Task: estimate the r²SCAN ΔSCF result for the Sc(Mg)-V(O) associate in rocksalt magnesium oxide (charge +1, atom: Sc with 5 O at 2.10 Å, part of the defect) (remark: such values missed their lab check, which had only other elements).
Answer: ΔEB(Sc 2p) relative to Sc_Mg (q = +1) -0.81 eV, initial-state contribution to the Sc 2p core-level shift relative to substitutional Sc on the Mg site in charge state +1 -0.18 eV and final-state relaxation contribution to the Sc 2p BE shift (reference: Sc on the Mg sublattice at charge +1) -0.63 eV

Q: What does r²SCAN ΔSCF give for Sc on Ga's site next to Si on Ga's site in wurtzite GaN [P63mc] (charge +1, atom: Sc with 4 N at 2.04 to 2.12 Å, part of the defect) (remark: such values missed their lab check, which had only other elements)?
A: The ΔEB(Sc 2p) relative to Sc_Ga (q = 0) is 0.56 eV, the initial-state contribution to the Sc 2p core-level shift relative to substitutional Sc on the Ga site in charge state 0 is 0.58 eV and the final-state relaxation contribution to the Sc 2p BE shift (reference: Sc on the Ga sublattice at charge 0) is -0.02 eV.

Q: What does HSE06 ΔSCF on r²SCAN geometries give for the Sc(Zr)-Ti(Zr) associate in monoclinic zirconium dioxide (charge -1, atom: Sc with 7 O at 2.06 to 2.31 Å, part of the defect) (remark: such values missed their lab check, which had only other elements)?
A: The ΔEB(Sc 2p) relative to Sc_Zr (q = -1) is 0.15 eV.